DFT results

Sr$_{2}$N [R$\bar{3}$m], spin-orbit: if heavy by phonons alone in r2SCAN, at 300 K → phonon-limited electrical resistivity at 300 K (r2SCAN, including any spin-orbit correction) 8.45 μΩ cm, electron λ$_{mfp}$ (300 K, r2SCAN, any SOC correction applied) 44.7 nm